the gas-phase ligand exchange SiH2I2 + AlH3 → SiH3I + AlH2I
functional: PBE0-D3(BJ)//ωB97X-D3(BJ)
remark: not checked against measurements
ΔH<sub>r</sub>(T = 298 K): -73.6 kJ mol⁻¹

gas-phase reaction Al(C2H5)2Br → Al(C2H5)Br + C2H5
functional: rev-vdW-DF2//PBE0-D3(BJ)
remark: not checked against measurements
ΔH<sub>r</sub>(T = 298 K): 294.9 kJ mol⁻¹

gas-phase reaction SnMe3(NEtMe) → SnMe3(NHMe) + C2H4
functional: ωB97M-V//PBE0-D3(BJ)
remark: not checked against measurements
298 K reaction enthalpy: 79.8 kJ mol⁻¹
Gibbs free energy of reaction at 298 K and 1 bar: 27 kJ mol⁻¹
Gibbs free energy of reaction at 500 K and 1 bar: -9 kJ mol⁻¹
Gibbs free energy of reaction at 700 K and 1 bar: -44 kJ mol⁻¹

the gas-phase silylation TiCl4 + Si2H6 → Ti(SiH3)Cl3 + SiH3Cl
functional: PW6B95-D3(BJ)//ωB97X-D3(BJ)
remark: not checked against measurements
ΔH<sub>r</sub>(T = 298 K): 67.2 kJ mol⁻¹

the gas-phase reaction AlBr → Al + Br
functional: r2SCAN+rVV10//PBE0-D3(BJ)
remark: not checked against measurements
ΔH<sub>r</sub>(T = 298 K): 436.2 kJ mol⁻¹

bimolecular gas-phase insertion step SiCl<sub>2</sub> + ScCl<sub>3</sub> → Sc(SiCl<sub>3</sub>)Cl<sub>2</sub>
functional: r2SCAN-D4//ωB97X-D3(BJ)
remark: the same calculation in ωB97M-V missed its lab check on transition metals' reaction enthalpies
ΔH<sub>r</sub>(T = 298 K): -97.3 kJ mol⁻¹

the gas-phase reaction CoHCl → Co + HCl
functional: ωB97M(2)//PBE0-D3(BJ)
remark: not checked against measurements
298 K reaction enthalpy: 187.3 kJ mol⁻¹

the gas-phase reaction Rh(iPr-amd)(CO)2 + NH3 → Rh(NH2)(CO)2 + HiPr-amd, iPr-amd: N,N'-diisopropylacetamidinato
functional: r2SCAN-D4//PBE0-D3(BJ)
remark: not checked against measurements
298 K reaction enthalpy: 135.9 kJ mol⁻¹